DFT results

As measured, Li3CuO3 (P42/mnm) has a density of 3.17 g/cm³ (Li3AuO3 type, powder). We ran r2SCAN meta-GGA on Li3CuO3 (space group P4_2/mnm, No. 136) and found that its calculated density is 3.29 g/cm^3, its signed distance to the hull of all other phases (positive above) is -44 meV per atom and its atomisation energy per atom is 4.08 eV per atom. We ran r2SCAN meta-GGA on the (0001) facet of CaAcAl (space group P6_3/mmc, No. 194) and found that its specific surface energy is 0.82 J/m². When RbAs (space group P2_12_12_1, No. 19) is calculated with r2SCAN meta-GGA (remark: another defect is cheaper), the ΔE for the lowest-energy site swap of two unlike atoms is 2.20 eV. We ran r2SCAN meta-GGA on TiMoN2 (space group Pnma, No. 62) and found that its E_form is -1.10 eV per atom. We ran HSE06 hybrid DFT on Hf15SiO32 (space group P1, No. 1) and found that its calculated energy gap is 5.89 eV. When the (01-15) facet of Y4Rh9Si5 (space group R-3m, No. 166) is calculated with r2SCAN meta-GGA, the specific surface energy is 1.86 J/m². When CaYO2(O2) (space group Cm, No. 8) is calculated with r2SCAN meta-GGA, the maximum local moment m_max is 0.31 μB, the Js is 0.00 T and the energy of the lowest non-ferromagnetic order relative to the ferromagnetic state is -2 meV per magnetic atom. When the (311) facet of WRu2Be (space group Fm-3m, No. 225) is calculated with r2SCAN meta-GGA, the vacuum work function is 4.07 eV. When K2TlGdI6 (space group C2) is calculated with an estimate of Ce³⁺'s light (r2SCAN+U ΔSCF and a learned potential's force constants, scaled to measurement), the estimated photon energy of 5d → 4f emission from trivalent cerium is 3.15 eV. When Mg15ZnTa8N24 (space group P1) is calculated with r2SCANh, the E_form is -1.24 eV per atom. When PbZn15Ta8N24 (space group P1, No. 1) is calculated with HSE06 hybrid DFT, the calculated E_gap with SO coupling is 2.29 eV, the calculated density is 7.88 g/cm^3 and the signed distance to the hull of all other phases (positive above) is 57 meV per atom. We ran DFT (PBEsol) on the (010) facet of Zr7In3N2 (space group Cmmm, No. 65) and found that its vacuum work function is 3.82 eV. When NaNdPt4 (space group F-43m, No. 216) is calculated with r2SCAN+rVV10, the G-modulus is 72 GPa and the Young's modulus is 189 GPa. We ran RPBE on the (102) facet of Ni3IrGe2 (space group Pmc2_1, No. 26) and found that its energy of adsorption of CO (GGA-RPBE) is -1.97 eV. We ran DFT-LDA on Hf15TaC8N8 (space group P1, No. 1) and found that its G-modulus is 204 GPa and its Young's modulus is 495 GPa. When Sr4HfO6 (space group R-3c, No. 167) is calculated with r2SCAN meta-GGA, the total magnetic moment per atom is 0.00 μB/atom.